DFT results

WC run on magnesium titanate (P-1, no. 2), (100) facet, 10.0 Å thick film finished: E_vac − E_CBM = 1.9 eV
r²SCAN run on CsS2SeTi (P-1, no. 2), (100) facet, 10.8 Å thick film finished: E_vac − E_CBM = 4.0 eV
r²SCAN+D4 run on I2O2Sr2Zn, S incorporated on the O sublattice (S_O) in a sheet, 1 of 8 replaced finished: E_vac − E_CBM = 3.4 eV
GAM run on GeO6ScTa (P42nm, no. 102), (100) facet, 4.6 Å thick film finished: E_vac − E_CBM = 4.0 eV
r²SCAN run on Bi2FInO4 (C2/m, no. 12), (010) facet, 5.1 Å thick film finished: E_vac − E_CBM = 4.0 eV
HSE run on F6FeMgSn (C2, no. 5), (100) facet, 10.5 Å thick film finished: E_vac − E_CBM = 1.9 eV
HISS run on Pb3CdSeTe3 (Amm2), (010) surface, 22.0 Å film (remark: doubtful: the cell's symmetry or starting geometry may have kept it from a lower structure) finished: E_vac − E_CBM = 4.2 eV
r²SCAN run on CsK2O4Os (I-4m2, no. 119), (100) facet, 9.6 Å thick film finished: E_vac − E_CBM = 3.2 eV
r²SCAN run on As2BaCaZn (Cmc21, no. 36), (110) facet, 8.4 Å thick film finished: E_vac − E_CBM = 1.6 eV
GGA-PBEsol run on Ca2Hf3O8 (C2/m, no. 12), (110) facet, 10.9 Å thick film finished: E_vac − E_CBM = 2.3 eV
r²SCAN run on Ge4S2SeTe (P21/m, no. 11), (010) facet, 3.9 Å thick film finished: E_vac − E_CBM = 4.0 eV
HSE run on LiTlHgTe2 (C2/m), (001) surface, 9.1 Å film finished: E_vac − E_CBM = 3.2 eV
SCAN+rVV10 run on AsClTe, neutral Te vacancy (V_Te) in a sheet, 36-atom supercell (remark: doubtful) finished: E_vac − E_CBM = 5.0 eV
GGA-PBEsol run on Cd5HgTe6 (C2, no. 5), (100) facet, 13.8 Å thick film finished: E_vac − E_CBM = 4.1 eV
HISS run on Al2SiTe (I-42d, no. 122), (110) facet, 18.9 Å thick film finished: E_vac − E_CBM = 4.2 eV
HSE run on La2NiO6Ti (R-3, no. 148), (11-20) facet, 5.6 Å thick film (remark: not the ground state) finished: E_vac − E_CBM = 2.0 eV